r2SCAN+rVV10 predicts that TaHSe (P-3m1) has a states at Fermi level with spin-orbit coupling of 0.16 per eV per atom.

DFT-r2SCAN predicts that RuPtAl2 (Fm-3m, no. 225) has a states at Fermi level with spin-orbit coupling of 0.26 per eV per atom and a cohesive energy with spin-orbit coupling of 5.57 eV/atom.

DFT-r2SCAN predicts that ordered Hf0.5Zr0.5B2 (Pmmm, no. 47) has a states at Fermi level with spin-orbit coupling of 0.09 per eV per atom and a cohesive energy with spin-orbit coupling of 7.13 eV/atom.

DFT-r2SCAN predicts that PtCuZn2 (Pmmn, no. 59) has a states at Fermi level with spin-orbit coupling of 0.31 per eV per atom and a cohesive energy with spin-orbit coupling of 3.38 eV/atom.

DFT-r2SCAN predicts that Ba2PdAu4Ge3 (P-4m2, no. 115) has a states at Fermi level with spin-orbit coupling of 0.46 per eV per atom.

r2SCAN+rVV10 predicts that RbPu3Br8 (Pm-3m, no. 221) has a states at Fermi level with spin-orbit coupling of 1.10 per eV per atom.

DFT-r2SCAN predicts that ScTaIr2 (P4/mmm) has a states at Fermi level with spin-orbit coupling of 0.68 per eV per atom and a cohesive energy with spin-orbit coupling of 6.88 eV/atom.

DFT-r2SCAN gives Ca12Au6Al (Im-3, no. 204) a states at Fermi level with spin-orbit coupling of 0.65 per eV per atom.

DFT-r2SCAN predicts that Y3MgAgAu2Ga2 (Amm2) has a states at Fermi level with spin-orbit coupling of 0.52 per eV per atom.

DFT-r2SCAN predicts that HfNbV (Imma, no. 74) has a states at Fermi level with spin-orbit coupling of 1.24 per eV per atom and a cohesive energy with spin-orbit coupling of 5.64 eV/atom.

DFT-r2SCAN predicts that Ca8AgSn2 (C2/m, no. 12) has a states at Fermi level with spin-orbit coupling of 0.49 per eV per atom.

DFT-r2SCAN predicts that HfMnRh2 (P4/mmm, no. 123) has a states at Fermi level with spin-orbit coupling of 0.25 per eV per atom and a cohesive energy with spin-orbit coupling of 5.77 eV/atom.

DFT-r2SCAN gives KIrGe (P4/nmm, no. 129) a states at Fermi level with spin-orbit coupling of 0.16 per eV per atom.

DFT-r2SCAN gives TaIr2Cu (I4/mmm, no. 139) a states at Fermi level with spin-orbit coupling of 0.51 per eV per atom and a cohesive energy with spin-orbit coupling of 6.55 eV/atom.

r2SCAN+rVV10 gives Cu3Bi (P-3m1, no. 164) a states at Fermi level with spin-orbit coupling of 0.40 per eV per atom.

DFT-r2SCAN predicts that Hf2TaRh (P4/mmm, no. 123) has a states at Fermi level with spin-orbit coupling of 0.69 per eV per atom and a cohesive energy with spin-orbit coupling of 6.66 eV/atom.

DFT-r2SCAN predicts that Sc6Co2Sn (Immm, no. 71) has a states at Fermi level with spin-orbit coupling of 0.55 per eV per atom.

DFT-r2SCAN predicts that Y3WB7 (Cmcm, no. 63) has a states at Fermi level with spin-orbit coupling of 0.13 per eV per atom and a cohesive energy with spin-orbit coupling of 6.38 eV/atom.

DFT-r2SCAN predicts that URh3B (Pm-3m, no. 221) has a states at Fermi level with spin-orbit coupling of 0.81 per eV per atom.

DFT-r2SCAN gives Mg3VIr4 (P4/mmm) a states at Fermi level with spin-orbit coupling of 0.26 per eV per atom and a cohesive energy with spin-orbit coupling of 4.90 eV/atom.

r2SCAN+rVV10 predicts that AuSb2Te (R-3m) has a states at Fermi level with spin-orbit coupling of 0.51 per eV per atom.

DFT-r2SCAN predicts that CoIrAl2 (P4/mmm, no. 123) has a states at Fermi level with spin-orbit coupling of 0.17 per eV per atom and a cohesive energy with spin-orbit coupling of 5.32 eV/atom.

DFT-r2SCAN gives Pa2AsON (P3m1, no. 156) a states at Fermi level with spin-orbit coupling of 0.41 per eV per atom.

DFT-r2SCAN gives LaAu8Al2 (P-1) a states at Fermi level with spin-orbit coupling of 0.31 per eV per atom.

DFT-r2SCAN predicts that UPt (Cmcm, no. 63) has a states at Fermi level with spin-orbit coupling of 1.36 per eV per atom.

DFT-r2SCAN gives Zr3NiIr2Zn2In (Amm2, no. 38) a states at Fermi level with spin-orbit coupling of 0.58 per eV per atom.

DFT-r2SCAN gives Ce4N2Te2S (C2/m, no. 12) a states at Fermi level with spin-orbit coupling of 0.79 per eV per atom.

r2SCAN+rVV10 predicts that In6Te7 (P2_1/m, no. 11) has a states at Fermi level with spin-orbit coupling of 0.04 per eV per atom.

DFT-r2SCAN gives Zr2V3W (R-3m, no. 166) a states at Fermi level with spin-orbit coupling of 1.31 per eV per atom and a cohesive energy with spin-orbit coupling of 5.45 eV/atom.

r2SCAN+rVV10 gives FeTaTe2 (P2_1/c, no. 14) a states at Fermi level with spin-orbit coupling of 0.22 per eV per atom.

r2SCAN+rVV10 predicts that Zr2TaSe6 (C2/m, no. 12) has a states at Fermi level with spin-orbit coupling of 0.31 per eV per atom.

DFT-r2SCAN gives BaAuGa11 (C2/m, no. 12) a states at Fermi level with spin-orbit coupling of 0.34 per eV per atom.